Computed values

Calculations on a neutral C vacancy (V_C) (site 2 of 6) in HfSiC2 (space group #156) (36-atom simulation cell) with PBE (remark: doubtful: the moment doesn't fit the electron count, so bands are partly filled on this k-mesh) yield a total spin moment ms of the cell of 0.875 μ_B and a maximum site-projected spin moment of 0.056 μ_B. With HSE06, we obtain for the (010) surface of titanium dioxide (TiO2) (space group #62) (film 5.5 angstroms in thickness) an IP of 8.94 eV. When TiO2 (anatase, I41/amd) is measured, the ionisation energy is 7.3 eV (valence band maximum relative to vacuum). Calculations on rock-salt PbTe (space group Fm-3m) with PBE yield an incompressibility of 39 GPa. Measurements on it find a bulk modulus of 41.1 GPa (NaCl type, single crystal, 298 K, ultrasonic). Calculations on anatase hafnia (110) (film 5.7 angstroms in thickness) with AM05 yield an IP of 6.62 eV. With PBE+D3(BJ), we obtain for rock-salt magnesium oxide (001) (film 6.3 angstroms in thickness) an IP of 5.24 eV. As measured, MgO (Fm-3m) has an ionisation energy of 6.7 eV (MIES). With Stillinger-Weber (force field), we obtain for Zn6Te5Se (space group #115) a Voigt–Reuss–Hill shear modulus of 22.91 GPa, a VRH-averaged elastic modulus E of 60.68 GPa, a C11 of 89.42 GPa, a C12 of 38.18 GPa, a C13 of 45.53 GPa and a C33 of 81.36 GPa. Calculations on SiGe3 (space group #115) with GFN1-xTB (tight binding) yield a θD from elastic constants of 337.8 K. With PBE, we obtain for a Br atom occupying a Se lattice site (Br_Se) in BaCu2Se2 (space group #139) (substituted fraction x = 1/10) a ⟨dNN⟩ (dopant site, 4-fold coordination) of 3.378 Å and a relative change in mean atomic volume of 4.348 %. Calculations on tetragonal tungsten disilicide (001) (space group #139) (film 15.7 angstroms in thickness) with PW91 yield a work function of 4.58 eV. In experiments on WSi2 (I4/mmm), the work function is 4.62 eV. With GW (G0W0 from PBEsol), we obtain for PZT 50/50 (Pb2ZrTiO6) (space group #99) a calculated E_gap of 3.61 eV. Calculations on arsenic selenide (As2Se3) (space group #12) with GLLB-SC yield an effective mass of electrons of 0.22 m₀. Experiment gives As2Se3 (phase not stated) an electron mass of 0.36 m_e. Calculations on the (110) surface of iridium oxide (IrO2) (space group #136) (film 12.6 angstroms in thickness) with r2SCAN+D3(BJ) yield a density of states within about 0.2 eV of the Fermi energy of 0.539 states/eV per atom.